| crystal | space group | system | functional | remark | result |
|---|---|---|---|---|---|
| SrTl2 | P63/mmc | r2SCAN lattice parameters and atomic positions | PBEsol + Boltzmann transport with a constant relaxation time | the same calculation in r2SCAN missed its lab check on Hall coefficients for a constant mean free path | ordinary low-field Hall coefficient R_H for B ∥ a at 295 K (negative for electrons) -23.9 ×10⁻¹⁰ m³/C; low-field ordinary Hall coefficient R_H at 295 K for B ∥ c -18.0 ×10⁻¹⁰ m³/C; orientationally averaged weak-field ordinary Hall coefficient at 295 K -21.9 ×10⁻¹⁰ m³/C |
| cementite-type Pd3P | - | geometry optimized at the r²SCAN level, axis convention c < a < b | r2SCAN+SOC + Boltzmann transport with a constant mean free path | the same calculation in r2SCAN missed its lab check | ordinary low-field Hall coefficient R_H for B ∥ a at 295 K (negative for electrons) 0.859 ×10⁻¹⁰ m³/C; ordinary Hall coefficient for B ∥ b and ω_cτ ≪ 1 at 295 K (R_H < 0 for electrons) -1.47 ×10⁻¹⁰ m³/C; low-field ordinary Hall coefficient R_H at 295 K for B ∥ c 0.070 ×10⁻¹⁰ m³/C; orientationally averaged weak-field ordinary Hall coefficient at 295 K -0.180 ×10⁻¹⁰ m³/C |
| Chevrel-phase LuMo6Se8 | - | r2SCAN lattice parameters and atomic positions | r2SCAN + Boltzmann transport with a constant relaxation time | this method missed its lab check on Hall coefficients for a constant mean free path; the mean Hall coefficient's sign depends on the scattering that is assumed; so anisotropic that a polycrystal's value can lie far from the mean | ordinary low-field Hall coefficient R_H for B ∥ a at 295 K (negative for electrons) 13.4 ×10⁻¹⁰ m³/C; low-field ordinary Hall coefficient R_H at 295 K for B ∥ c -9.37 ×10⁻¹⁰ m³/C; orientationally averaged weak-field ordinary Hall coefficient at 295 K 5.79 ×10⁻¹⁰ m³/C |
| Os4Al13 | C2/m | r2SCAN-optimized geometry with lattice parameters b < c < a | r2SCAN + Boltzmann transport with a constant mean free path | this method missed its lab check; so anisotropic that a polycrystal's value can lie far from the mean | orientationally averaged weak-field ordinary Hall coefficient at 295 K 8.65 ×10⁻¹⁰ m³/C |
| LuRu | Pm-3m | r2SCAN lattice parameters and atomic positions | r2SCAN + Boltzmann transport with a constant mean free path | this method missed its lab check | ordinary Hall coefficient R_0 in the weak-field limit at 295 K (negative for electron-like carriers) 1.08 ×10⁻¹⁰ m³/C |
| LiPdH | P4/mmm | r2SCAN lattice parameters and atomic positions | LAK + Boltzmann transport with a constant relaxation time | the same calculation in r2SCAN missed its lab check on Hall coefficients for a constant mean free path; a component's sign depends on the scattering that is assumed | ordinary low-field Hall coefficient R_H for B ∥ a at 295 K (negative for electrons) -1.56 ×10⁻¹⁰ m³/C; low-field ordinary Hall coefficient R_H at 295 K for B ∥ c 3.15 ×10⁻¹⁰ m³/C; orientationally averaged weak-field ordinary Hall coefficient at 295 K 0.007 ×10⁻¹⁰ m³/C |
| Rh3Tl2S2 | R-3m | r2SCAN structure | r2SCAN+SOC + Boltzmann transport with a constant relaxation time | the same calculation in r2SCAN missed its lab check on Hall coefficients for a constant mean free path | ordinary low-field Hall coefficient R_H for B ∥ a at 295 K (negative for electrons) 4.42 ×10⁻¹⁰ m³/C; low-field ordinary Hall coefficient R_H at 295 K for B ∥ c 10.5 ×10⁻¹⁰ m³/C; orientationally averaged weak-field ordinary Hall coefficient at 295 K 6.45 ×10⁻¹⁰ m³/C |
| LaRh2B2C | I4/mmm | r2SCAN structure | r2SCAN + Boltzmann transport with a constant mean free path | this method missed its lab check | ordinary low-field Hall coefficient R_H for B ∥ a at 295 K (negative for electrons) 1.71 ×10⁻¹⁰ m³/C; low-field ordinary Hall coefficient R_H at 295 K for B ∥ c 2.39 ×10⁻¹⁰ m³/C; orientationally averaged weak-field ordinary Hall coefficient at 295 K 1.93 ×10⁻¹⁰ m³/C |
| Rb2LaNb2O7 | Cmcm | DFT structure at the r2SCAN level, a axis longest and c shortest | r2SCAN + Boltzmann transport with a constant relaxation time | this method missed its lab check on Hall coefficients for a constant mean free path; the mean Hall coefficient's sign depends on the scattering that is assumed; may not be converged; so anisotropic that a polycrystal's value can lie far from the mean; numerically unsure, as it hardly conducts in one direction | ordinary low-field Hall coefficient R_H for B ∥ a at 295 K (negative for electrons) -11.3 ×10⁻¹⁰ m³/C; ordinary Hall coefficient for B ∥ b and ω_cτ ≪ 1 at 295 K (R_H < 0 for electrons) 13.9 ×10⁻¹⁰ m³/C; low-field ordinary Hall coefficient R_H at 295 K for B ∥ c 8.00 ×10⁻¹⁰ m³/C; orientationally averaged weak-field ordinary Hall coefficient at 295 K 3.52 ×10⁻¹⁰ m³/C |
| SrAl2Ge2 | P-3m1 | r2SCAN lattice parameters and atomic positions | PBEsol + Boltzmann transport with a constant relaxation time | the same calculation in r2SCAN missed its lab check on Hall coefficients for a constant mean free path; it has a gap, or nearly one, in some functional, so may be no metal; the mean Hall coefficient's sign depends on the scattering that is assumed; so anisotropic that a polycrystal's value can lie far from the mean | ordinary low-field Hall coefficient R_H for B ∥ a at 295 K (negative for electrons) -8.57 ×10⁻¹⁰ m³/C; low-field ordinary Hall coefficient R_H at 295 K for B ∥ c 2.19 ×10⁻¹⁰ m³/C; orientationally averaged weak-field ordinary Hall coefficient at 295 K -4.98 ×10⁻¹⁰ m³/C |
| Tl | P63/mmc | r2SCAN lattice parameters and atomic positions | LAK + Boltzmann transport with a constant mean free path | the same calculation in r2SCAN missed its lab check | ordinary low-field Hall coefficient R_H for B ∥ a at 295 K (negative for electrons) -0.646 ×10⁻¹⁰ m³/C; low-field ordinary Hall coefficient R_H at 295 K for B ∥ c -1.29 ×10⁻¹⁰ m³/C; orientationally averaged weak-field ordinary Hall coefficient at 295 K -0.859 ×10⁻¹⁰ m³/C |
| Li2IrIn | F-43m | r2SCAN structure | r2SCAN+SOC + Boltzmann transport with a constant mean free path | the same calculation in r2SCAN missed its lab check; the mean Hall coefficient's sign depends on the scattering that is assumed | ordinary Hall coefficient R_0 in the weak-field limit at 295 K (negative for electron-like carriers) -0.571 ×10⁻¹⁰ m³/C |
| Lu5Pt3 | P63/mcm | r2SCAN lattice parameters and atomic positions | LAK + Boltzmann transport with a constant mean free path | the same calculation in r2SCAN missed its lab check; a component's sign depends on the scattering that is assumed | ordinary low-field Hall coefficient R_H for B ∥ a at 295 K (negative for electrons) 1.20 ×10⁻¹⁰ m³/C; low-field ordinary Hall coefficient R_H at 295 K for B ∥ c -0.801 ×10⁻¹⁰ m³/C; orientationally averaged weak-field ordinary Hall coefficient at 295 K 0.532 ×10⁻¹⁰ m³/C |
| hexagonal WC | P-6m2 | r2SCAN structure | LAK + Boltzmann transport with a constant mean free path | the same calculation in r2SCAN missed its lab check | ordinary low-field Hall coefficient R_H for B ∥ a at 295 K (negative for electrons) 12.1 ×10⁻¹⁰ m³/C; low-field ordinary Hall coefficient R_H at 295 K for B ∥ c 18.7 ×10⁻¹⁰ m³/C; orientationally averaged weak-field ordinary Hall coefficient at 295 K 14.3 ×10⁻¹⁰ m³/C |
| Hf5Pd9P7 | Amm2 | geometry optimized at the r²SCAN level, axis convention a < c < b | PBEsol + Boltzmann transport with a constant mean free path | the same calculation in r2SCAN missed its lab check; so anisotropic that a polycrystal's value can lie far from the mean | ordinary low-field Hall coefficient R_H for B ∥ a at 295 K (negative for electrons) -23.0 ×10⁻¹⁰ m³/C; ordinary Hall coefficient for B ∥ b and ω_cτ ≪ 1 at 295 K (R_H < 0 for electrons) 7.13 ×10⁻¹⁰ m³/C; low-field ordinary Hall coefficient R_H at 295 K for B ∥ c 23.1 ×10⁻¹⁰ m³/C; orientationally averaged weak-field ordinary Hall coefficient at 295 K 2.40 ×10⁻¹⁰ m³/C |
| B2 YRh | Pm-3m | - | RPBE + Boltzmann transport with electron-phonon scattering | the same calculation in r2SCAN missed its lab check on Hall coefficients for a constant mean free path; may not be converged | ordinary Hall coefficient R_0 in the weak-field limit at 295 K (negative for electron-like carriers) -0.026 ×10⁻¹⁰ m³/C |